Computed values

Mo3Ag2Cu3 [Amm2, #38] | DFT-PBEsol | bulk modulus B 163 GPa
LiNbO3-type magnesium titanate, biaxial ε_∥ = -1%, (10-10) plane | hybrid DFT (HSE06) | calculated lowest direct bandgap 5.332 eV | E_strained − E_unstrained 2.339 meV atom⁻¹ | average in-plane stress (σ_xx + σ_yy)/2 (tensile > 0) -3.373 GPa [lab value: unstrained MgTiO3 (R-3): band gap 3.7 eV (298 K)]
TaV5Se4 [Cmmm] | rVV10 | DOS near E_F (about ±0.4 eV) 0.881 states/eV per atom | Hill shear modulus 35.92 GPa | VRH-averaged elastic modulus E 92.23 GPa | highest Gamma-point phonon wavenumber of the calculated cell 313.8 cm⁻¹ | alloy formation enthalpy from the I4/mmm parent compounds Ta3Se2 and V3Se2 14.03 meV atom⁻¹ | VRH Poisson's ratio 0.284
AgAlSn [F-43m] | DFT (LDA) | C44 19.82 GPa | direction-averaged ω_p 7.065 eV | orientationally averaged ρλ figure of merit 11.44 10⁻¹⁶ Ω m² | VRH Poisson's ratio 0.408 | speed of sound (longitudinal, polycrystalline) 3.887 km/s | polycrystalline shear wave velocity 1.529 km/s
Li2Mg2TlGaO6 [C2], -0.75% biaxial strain in the (001) plane | MACE-MPA-0 (machine-learned potential) | E_strained − E_unstrained 0.920 meV atom⁻¹ | average in-plane stress (σ_xx + σ_yy)/2 (tensile > 0) -1.936 GPa
Ca2SeTe [P4/mmm] | GLLB-SC | calculated lowest direct bandgap 3.508 eV
K2ScBiTe4 [P2/m, #10] | DFT-PBEsol | enthalpy of formation -0.92 eV atom⁻¹
1T-titanium ditelluride, +3% [1-100]/[0001] shear strain | DFT (LDA) | DOS near E_F (about ±0.2 eV) 0.513 states/eV per atom | mean magnitude of the group velocity on the Fermi surface 3.940 10⁵ m/s
Sr4Ag [Pm-3m, #221] | hybrid DFT (HSE06) (remark: without LO-TO splitting) | highest phonon wavenumber at q = 0 (without LO–TO splitting) 134 cm⁻¹
Cs2Sn2Br4ClI [Amm2] | DFT (r2SCAN) | orientationally averaged effective hole mass (harmonic average) 0.127 m₀
Cd3HgZn2Te6 [Cm, #8], biaxial ε_∥ = +2%, (100) plane | PET-MAD-S 1.6 (machine-learned potential) | mean atomic volume 33.3 Å3/atom
Hf3S2SeTe3 [R3, #146] | HSE06+D3(BJ) | enthalpy of formation -1.36 eV atom⁻¹